| compound | space group | case | theory | remark | E_form [eV] |
|---|---|---|---|---|---|
| monoclinic ordered In0.375Ga0.125Al0.5As | Pm, monoclinic | neutral antisite In on the Al sublattice (InAl) (site 2 of 4), 32-atom supercell, elemental reference states | DFT-PBEsol | - | 0.51 |
| cubic MoCu3Se4 | P-43m, cubic | neutral antisite Cu on the Se sublattice (CuSe), 32-atom supercell, elemental reference states | vdW-DF3-opt1 | doubtful: it includes the strain energy of another functional's geometry | 2.78 |
| ScAl5N6 | P31m | neutral O interstitial, 36-atom cell, from the pure elements | DFT (LDA) | doubtful: it includes the strain energy of another functional's geometry | 0.23 |
| orthorhombic ordered In0.6Al0.4As0.2Sb0.8 | Imm2, orthorhombic | neutral Sb vacancy (VSb) (site 3 of 4), 30-atom supercell, elemental reference states | DFT-PBEsol | - | 3.31 |